First-principles data

GGA-PBEsol predicts that intermetallic ZnMoPt₆ (P4/mmm) has an elastic stiffness coefficient c33 of 364.4 GPa, an elastic stiffness coefficient c44 of 125.1 GPa, a νH of 0.325, an isotropic aggregate VP of 4.672 km s⁻¹, a vt (polycrystal) of 2.380 km s⁻¹ and a Debye temperature derived from elastic moduli of 323.6 K.
GGA-PBEsol gives NbRhSi (F-43m) a hole conductivity effective mass (directional harmonic mean) of 0.389 mₑ, a polycrystalline shear modulus in the Voigt-Reuss-Hill approximation of 81.59 GPa, a Hill-averaged Young's modulus of 215.9 GPa, an elastic stiffness coefficient c11 of 283.4 GPa and an elastic stiffness coefficient c12 of 162.9 GPa.